Q: What does r2SCAN + SOC give for TeSeO in P21/m, no. 11?
A: The spin splitting of the valence band is 0.00 meV, the spin-splitting parameter α of the valence band is 0.00 eV Å, the spin splitting of the conduction band is 0.00 meV and the linear spin-splitting coefficient of the conduction band is 0.00 eV Å.

Task: estimate the r2SCAN + SOC result for CaMgCdF6 in P42nm, no. 102.
Answer: spin splitting of the valence band 6 meV, spin-splitting parameter α of the valence band 0.11 eV Å and spin splitting of the conduction band 0.00 meV

Q: What does r2SCAN + SOC give for Pb(NH3)2Cl2 in C2/m?
A: The spin splitting of the valence band is 0.00 meV, the spin-splitting parameter α of the valence band is 0.00 eV Å, the spin splitting of the conduction band is 0.00 meV and the linear spin-splitting coefficient of the conduction band is 0.00 eV Å.

Task: estimate the r2SCAN + SOC result for ScHTe in P-6m2, no. 187.
Answer: spin splitting of the valence band 0.00 meV and spin splitting of the conduction band 1 meV

Task: estimate the r2SCAN + SOC result for YbCl2 (ytterbium(II) chloride) in Pbca, no. 61.
Answer: spin splitting of the valence band 0.00 meV, spin-splitting parameter α of the valence band 0.00 eV Å, spin splitting of the conduction band 0.00 meV and linear spin-splitting coefficient of the conduction band 0.00 eV Å

Task: estimate the r2SCAN + SOC result for NaSrYCl6 in P-31c, no. 163.
Answer: spin splitting of the valence band 0.00 meV, spin-splitting parameter α of the valence band 0.00 eV Å, spin splitting of the conduction band 0.00 meV and linear spin-splitting coefficient of the conduction band 0.00 eV Å

Task: estimate the r2SCAN + SOC result for C2H4CdIN5 in P21/c.
Answer: spin splitting of the valence band 0.00 meV, spin-splitting parameter α of the valence band 0.00 eV Å, spin splitting of the conduction band 0.00 meV and linear spin-splitting coefficient of the conduction band 0.00 eV Å

Q: What does r2SCAN + SOC give for AgGe2AsS6 in C2/c?
A: The spin splitting of the valence band is 0.00 meV, the spin-splitting parameter α of the valence band is 0.00 eV Å, the spin splitting of the conduction band is 0.00 meV and the linear spin-splitting coefficient of the conduction band is 0.00 eV Å.